Computed values

When a molybdenum substitutional on niobium in hexagonal Nb3Te4 (space group P63/m) (on 1 of 12 sublattice sites) is calculated with BEEF-vdW (remark: doubtful: it includes the strain energy of another functional's geometry), the substitution energy is 0.73 eV.
We ran LDA on a chlorine substitutional on oxygen (site 1 of 2) in rhombohedral Zr4O (space group R-3) (on 1 of 6 sublattice sites) (remark: doubtful: it includes the strain energy of another functional's geometry) and found that its substitution energy is 4.52 eV.
When a zinc substitutional on indium (next to 1 As and 3 Sb) in triclinic In2Al4AsSb5 (space group P1) (on 1 of 4 sublattice sites) is calculated with HSE06 (remark: doubtful: it includes the strain energy of another functional's geometry), the substitution energy is 0.62 eV.
When Sb substituting for Bi in Pd6CuBi (space group P4/mmm) (1 in 4) is calculated with r2SCAN, the substitution energy is -0.60 eV.
We ran r2SCAN on Ti substituting for Sc (site 1 of 2) in Sc3SiS2 (space group C2/m) (1 in 15) and found that its substitution energy is 1.44 eV.
We ran PBEsol on an arsenic substitutional on carbon in tetragonal RbAgC2 (space group P4/mmm) (on 1 of 16 sublattice sites) and found that its substitution energy is 1.73 eV.
We ran LDA on a selenium substitutional on tellurium in rhombohedral BaLaTe2 (space group R-3m) (on 1 of 14 sublattice sites) (remark: doubtful: it includes the strain energy of another functional's geometry) and found that its substitution energy is -0.59 eV.
We ran PBEsol on Mn substituting for Rh in InRhF6 (space group R-3) (1 in 4) and found that its substitution energy is -3.43 eV.
We ran HSE06 on a silicon substitutional on phosphorus (site 4 of 6) in monoclinic GaAl2P3 (space group Pm) (on 1 of 12 sublattice sites) (remark: doubtful: it includes the strain energy of another functional's geometry) and found that its substitution energy is 2.49 eV.
When Ir substituting for Cu in L12 AuCu3 (space group Pm-3m) (1 in 24) is calculated with PBEsol (remark: doubtful), the substitution energy is 0.73 eV.
We ran N12 on a magnesium substitutional on zinc (4-fold site) in tetragonal ThZn4 (space group I4/mmm) (on 1 of 20 sublattice sites) (remark: doubtful: it includes the strain energy of another functional's geometry) and found that its substitution energy is 0.51 eV.
When a tantalum substitutional on scandium in orthorhombic ScNiZn4 (space group Pmma) (on 1 of 4 sublattice sites) is calculated with HSE06, the substitution energy is 1.80 eV.